| formula | space group | method | colour CIELAB (L*) | colour CIELAB (a*) | colour CIELAB (b*) | colour CIELAB (C*) |
|---|---|---|---|---|---|---|
| Ta2Co2In | P4/mbm, tetragonal | r2SCAN meta-GGA | 79 | 0.00 | 0.00 | 1 |
| LaMg2Pt4Al | R-3m, rhombohedral | r2SCAN meta-GGA | 85 | -3 | 10 | 11 |
| VW2 | I4/mmm, tetragonal | r2SCAN meta-GGA | 79 | 2 | 1 | 2 |
| MnNi2Au | P4/mmm, tetragonal | r2SCAN meta-GGA | 83 | 1 | 3 | 3 |
| Y4CoRh3 | P4/mmm, tetragonal | r2SCAN meta-GGA | 73 | 5 | 4 | 6 |
| HfSb2 | P4/nmm, tetragonal | r2SCAN meta-GGA | 80 | -1 | 5 | 5 |
| PrPd2As2 | I4/mmm, tetragonal | r2SCAN meta-GGA | 75 | 2 | 3 | 4 |
| Ca2MgAu3 | P-3m1, trigonal | r2SCAN meta-GGA | 88 | 1 | 4 | 4 |
| TiRh2 | Pnma, orthorhombic | r2SCAN meta-GGA | 80 | 1 | -2 | 3 |
| Ir2Al2Si | P-3m1 | r2SCAN meta-GGA | 64 | 20 | -5 | 21 |
| La2Cu4AgGe3 | P-4m2, tetragonal | r2SCAN meta-GGA | 75 | 2 | 1 | 2 |
| Sc4GeSe3 | I4/mmm, tetragonal | r2SCAN meta-GGA | 65 | -1 | 0.00 | 1 |